DFT results

molybdenum adatom on Mo(321) with preadsorbed silicon at an areal density of 16.2 Si atoms/nm², cell cross-section 1.11 nm^2; RPBE//rev-vdW-DF2 (remark: the same calculation in rev-vdW-DF2 missed its lab check on clean surfaces; the surface itself rearranges; the layer rearranges into a higher form than its reference, and a lower one may exist); E_f vs. bulk Mo: -0.05 eV; E_ads − E_ads(clean surface), positive if weaker: -0.55 eV
CHCHCHCHCHCHO adsorbed on Rh(111); rev-vdW-DF2 (remark: this method missed its lab check); formation energy w.r.t. CH4(g) + H2O(g) + H2(g): 5.13 eV
Ti(HN(CH3)2)(N(CH3)2)2(NH2)Cp adsorbed on N/Ti-terminated TiN(100); RPBE//rev-vdW-DF2 (remark: the same calculation in rev-vdW-DF2 missed its lab check); energy of formation from Ti(s), CH4(g), NH3(g) and H2(g): 13.48 eV
Ru(PF3) adsorbed at the Ru/Si-terminated (110) face of CsCl-type RuSi; rev-vdW-DF2 (remark: this method missed its lab check); energy of formation from Ru(s), HF(g), PH3(g) and H2(g): -1.21 eV
[CH3][N]1[Si]2[N]([CH3])[C]12[CH3] adsorbed on Ir(111); rev-vdW-DF2 (remark: this method missed its lab check); formation energy with CH4(g), NH3(g), SiH4(g) and H2(g) as reference species: 1.07 eV
O at an interstitial site in amorphous In-Ga oxide (In:Ga = 2:1 at. ratio), site with a peroxide configuration at q = 0, O–Ga and O–In bonds of 1.88 and 2.39 Å on one O and 1.90 and 2.23 Å on the other, respectively, EF at the CBM, referenced to ½O2; HISS (remark: a learned potential made the glass; not checked against measurements, and a related check on crystals missed; a single hole may be bound too weakly; one site in one model; a lower form of another sort isn't counted); E^f (q = -1): 0.30 eV
AlCl2 adsorbed on Al-terminated γ-TiAl(110); RPBE//rev-vdW-DF2 (remark: the same calculation in rev-vdW-DF2 missed its lab check); formation energy w.r.t. Al(s) + HCl(g) + H2(g): -2.94 eV
Ni(C2H4)Cl on the Al/Ni-terminated (110) surface of NiAl; r²SCAN+rVV10//rev-vdW-DF2 (remark: the same calculation in rev-vdW-DF2 missed its lab check); energy of formation from Ni(s), CH4(g), HCl(g) and H2(g): 0.84 eV